Calculated properties

formula & case & theory & remark & IE shift vs. bare film (from bulk E$_v$, avg. of both faces) [eV] \\
\hline
freestanding (111)-oriented nonpolar Pbcn HfO$_2$ thin film with a thickness of 5 cation layers & indexed on a 4.9 × 5.7 × 5.2 Å cell, with 2 H2O taken up on each face per 48 Å² cell & one-shot HSE06 on r²SCAN+rVV10 orbitals and geometries & not checked against measurements; sensitive to the arrangement of H & -0.10 \\
freestanding (111)-oriented monoclinic Hf$_{0.5}$Zr$_{0.5}$O$_2$ (P21/c) thin film with a thickness of 5 cation layers & Hf and Zr in alternate planes, with 3 HCl taken up on each face per 49 Å² cell & one-shot HSE06 on r²SCAN+rVV10 orbitals and geometries & not checked against measurements; sensitive to the arrangement of H & 1.39 \\
isolated TiO$_2$(112) slab of 6 cation layers cleaved from bulk anatase (I41/amd) & with 1 HCl taken up on each face per 29 Å² cell & one-shot HSE06 on r²SCAN+rVV10 orbitals and geometries & not checked against measurements; sensitive to the arrangement of H & 0.54 \\
freestanding (011)-oriented monoclinic ZrO$_2$ (P21/c) thin film with a thickness of 8 cation layers & with 2 H2O taken up on each face per 38 Å² cell & one-shot HSE06 on r²SCAN+rVV10 orbitals and geometries & not checked against measurements; sensitive to the arrangement of H & 0.44 \\